First-principles data

Q: What does r2SCAN+rVV10 with HSE06 band edges give for BiI3/WSi2N4 bilayer (remark: this method failed a lab check: barrier for holes)?
A: The band offset VBM(WSi2N4) − VBM(BiI3) is 1.13 eV.

Q: What does LDA give for TmNi2OsBe2 (Cmmm) (remark: 4f moments left out)?
A: The total magnetic moment per atom is 0.00 μ_B/atom.

Task: estimate the r2SCAN result for Ta4CN3 (P-6m2).
Answer: cell volume per atom 10.9 Å3/atom

Task: estimate the r2SCAN result for ScNbBC (Cmcm) (remark: the crystal is unstable).
Answer: −ΔE for reaction with Mg(s) 0.11 eV per Mg atom

Q: What does r2SCAN give for Zr3SiB5 (P-62m)?
A: The bulk elastic modulus is 217 GPa.

Task: estimate the r2SCAN+rVV10 with HSE06 band edges result for 1L WSe2 on a Ru(10-11) electrode (remark: this method failed a lab check: a barrier's change between two contacts, against spectra).
Answer: electron Schottky barrier 0.887 eV and hole Schottky barrier 0.863 eV

Q: What does r2SCAN give for ZnCr4Se3S (P-31m) (remark: the magnetic order is undecided)?
A: The maximum local magnetic moment is 3.67 μ_B, the magnetisation μ_0M is 0.00 T and the absolute value of the spin polarization at E_F is 0.00 %.

Q: What does r2SCAN+rVV10 give for rhombohedral CdCl2(0001) on a rhombohedral NiCl2(0001) substrate?
A: The work of separation (WoS) is 0.179 J/m^2, the shortest nearest-neighbor distance across the interface is 3.49 Å and the interfacial dipole is 0.0110 eV.

Task: estimate the r2SCAN+rVV10 with HSE06 band edges result for P41212 Ti5Si4(001) on Fm-3m LiI(100) (remark: this method failed a lab check: a barrier's change between two metals on one substrate).
Answer: electron Schottky barrier 2.42 eV and hole Schottky barrier 2.54 eV

Q: What does r2SCAN+rVV10 give for cubic Cr(111) on a cubic NiAl(111) substrate, lattice match 4?
A: The work of separation (WoS) is 5.58 J/m^2, the shortest nearest-neighbor distance across the interface is 2.50 Å and the Φ(Cr) − Φ(NiAl) is -0.753 eV.

Q: What does r2SCAN+rVV10 with HSE06 band edges give for a hexagonal Ti3AlC2(0001) contact on hexagonal AlN(10-10), lattice match 4 (remark: this method failed a lab check: a barrier's change between two metals on one substrate)?
A: The electron Schottky barrier is 2.34 eV and the hole Schottky barrier is 3.31 eV.

Q: What does r2SCAN+rVV10 give for cubic KF(100) on a hexagonal CaP(10-10) substrate?
A: The work of separation (WoS) is 0.643 J/m^2, the shortest nearest-neighbor distance across the interface is 2.26 Å and the interfacial dipole is -2.84 eV.

Q: What does r2SCAN+rVV10 give for corundum-type Al2O3(01−12) with a CuZn(110) overlayer (remark: this method failed a lab check: a work of adhesion's change between two substrates)?
A: The interfacial cleavage energy is 0.990 J/m^2, the work of adhesion (capped at twice the metal surface energy) is 0.985 J/m^2 and the wetting angle θ is 113 deg.

Q: What does r2SCAN+rVV10 give for cubic Co2MnSi(110) on a cubic BeTe(110) substrate (remark: this method failed a lab check: work of separation)?
A: The work of separation (WoS) is 1.79 J/m^2.

Task: estimate the r2SCAN+rVV10 result for tetragonal MgF2(110) on an orthorhombic PtO2(110) substrate.
Answer: work of separation (WoS) 2.09 J/m^2, shortest nearest-neighbor distance across the interface 2.00 Å and interfacial dipole -0.696 eV

Q: What does r2SCAN+rVV10 with HSE06 band edges give for a trigonal PdTe2(0001) contact on tetragonal SnF4(001) (remark: this method failed a lab check: a barrier's change between two metals on one substrate)?
A: The electron Schottky barrier is 0.0663 eV and the hole Schottky barrier is 5.48 eV.